Simulation summary

Q: What does transition-state theory with Eckart tunneling on PW6B95-D3(BJ)//ωB97X-D3(BJ) give for the abstraction reaction Al(C₂H₅)₃ + OH → Al(C₂H₄)(C₂H₅)₂ + H₂O in the gas phase (remark: in ωB97M-V at 300 °C it's limited by collisions, so only an upper bound; overstated, as the saddle lies below the reactants; the pair may be trapped as a complex)?
A: The log10 of the rate constant in cm³ molecule⁻¹ s⁻¹ (100 °C, high-pressure limit) is -9.2, the log10 of the rate constant in cm³ molecule⁻¹ s⁻¹ (200 °C, high-pressure limit) is -9.2, the log10 of the rate constant in cm³ molecule⁻¹ s⁻¹ (300 °C, high-pressure limit) is -9.1 and the log10 of the rate constant in cm³ molecule⁻¹ s⁻¹ (400 °C, high-pressure limit) is -9.1.